First-principles data

| crystal | case | functional | remark | V(top vacuum) − V(bottom vacuum) at s = 2.02 Å [V] | V(top vacuum) − V(bottom vacuum) at s = 2.32 Å [V] |
|---|---|---|---|---|---|
| an α-In2Se3-type monolayer of Al2S2Se (S-Al-Se-Al-S from the bottom) | uniform polarization reversal at fixed lattice, starting with the fourfold metal below and sixfold above, s is the path length over all atoms | r²SCAN+rVV10 | not checked against measurements | -0.47 | 0.00 |